ZnInGaO<sub>4</sub> (space group #160), Fe<sub>Ga</sub>, orientationally averaged, ordered configuration, 1×10²⁰ cm⁻³ defects in the +1 charge state with 4 unpaired electrons each, without scattering by free carriers by r2SCAN + T-matrix and Boltzmann transport (remark: this method missed its lab check on dopants that give free carriers; the defect's scattering is probably a little low; leaves out scattering by the defect's spin or reorientation; the change in the bonds probably reaches beyond the atoms calculated; the real, disordered material conducts heat much less well) => lattice thermal conductivity at 300 K with a boundary scattering length of 20 nm 5.54 W/(m K), lattice thermal conductivity at 300 K with a boundary scattering length of 100 nm 9.93 W/(m K), lattice thermal conductivity at 300 K with a boundary scattering length of 1000 nm 16.9 W/(m K)
hydroxylated (101) surface of α-cristobalite SiO<sub>2</sub>, 4.9 OH nm⁻², all single silanols, reaction Hf-O-H* + AlMe3 → Hf-O-AlMe2* + CH4 (next cycle's ligand exchange; following O-H* + HfCl4 → O-HfCl3* + HCl and then O-HfCl3* + H2O → O-HfCl2(OH)* + HCl and then O-HfCl2(OH)* + H2O → O-HfCl(OH)2* + HCl and then O-HfCl(OH)2* + H2O → O-Hf(OH)3* + HCl; the grafted Hf is bonded to one O and one OH of the surface), cell cross-section 1.63 nm² parallel to the surface by transition-state theory on HSE06-D3(BJ)//r2SCAN+rVV10 (remark: r2SCAN+rVV10 missed its lab check on barriers) => log k (base 10, s⁻¹) referenced to the adsorbed state, T = 100 °C 5.1, log k (base 10, s⁻¹) referenced to the adsorbed state, T = 200 °C 6.7, log k (base 10, s⁻¹) referenced to the adsorbed state, T = 300 °C 7.8, log k (base 10, s⁻¹) referenced to the adsorbed state, T = 400 °C 8.6
H-passivated Si(111) surface with one H per top-layer Si, ordered monolayer of the alkene C14H12 (Si-H* + R-CH=CH2 → Si-CH2CH2R*, R = biphenyl-4-yl), Γ = 5.21 molecules nm⁻², 2/cell by rev-vdW-DF2 (remark: this kind of calculation missed its lab check; such tilts were far too large) => average tail tilt angle from the surface normal 5.5 degrees
bare ruthenium (0001) substrate, band of the skeletal bend at N bonded to two C and two Ru (mixed with the antisymmetric Ru-N stretch of N bonded to two C and two Ru; skeletal bend at Ru bonded to N and 9 Ru; the 2nd highest in wavenumber of 3 such; one mode per cell) at the reacting site before the step NMe2* + H* → HNMe2 (earlier: HNMe2 dissociates at a bond to H), cell covering 1.0 square nanometres by r2SCAN+rVV10 (remark: such values missed their lab check in r2SCAN+rVV10) => harmonic frequency 429 1/cm, harmonic frequency of the deuterated isotopologue (D replacing H) 388 1/cm